Crystal, Space group, Method, Result
Ir2TbGe2, "P4/nmm, no. 129", r²SCAN, frequency of the highest phonon mode 298 cm⁻¹; phonon band centre 146 cm⁻¹; first-moment Debye temperature 281 K; maximum phonon gap width Δω_max 17 cm⁻¹; vibrational zero-point energy 27.2 meV/atom; cv at 298 K 0.172 J g⁻¹ K⁻¹
Zn3Rb2O4, "C2/c, no. 15", r²SCAN, frequency of the highest phonon mode 615 cm⁻¹; phonon band centre 252 cm⁻¹; first-moment Debye temperature 483 K; maximum phonon gap width Δω_max 0 cm⁻¹; vibrational zero-point energy 46.8 meV/atom; cv at 298 K 0.447 J g⁻¹ K⁻¹
FeNd3O6, "Cmc2_1, no. 36", r2SCAN+U, frequency of the highest phonon mode 656 cm⁻¹; highest long-wavelength LO phonon frequency ωLO 650 cm⁻¹; phonon band centre 306 cm⁻¹; first-moment Debye temperature 588 K; maximum phonon gap width Δω_max 19 cm⁻¹; vibrational zero-point energy 57.0 meV/atom
SrBaSiS4, "P2_1/m, no. 11", r2SCAN+rVV10, frequency of the highest phonon mode 575 cm⁻¹; highest long-wavelength LO phonon frequency ωLO 575 cm⁻¹; phonon band centre 215 cm⁻¹; first-moment Debye temperature 413 K; maximum phonon gap width Δω_max 107 cm⁻¹; vibrational zero-point energy 40.1 meV/atom